First-principles data

Formula	System	Theory	Remark	¹⁷O quadrupolar coupling constant C_Q [MHz]
low-density a-InGaZnO4 (ρ = 4.75 g/cm³)	O atom (bonded to 2 In and 1 Ga; 3.40 Å from the defect) at an O vacancy (charge 0; the missing O was bonded to 2 In and 1 Zn; nearest metals Zn at 1.6 Å, In at 1.9 Å, In at 2.5 Å, Ga at 3.0 Å and Ga at 3.5 Å)	HSE06 on r2SCAN geometries	such values missed their lab check; a learned potential made the glass	-5.29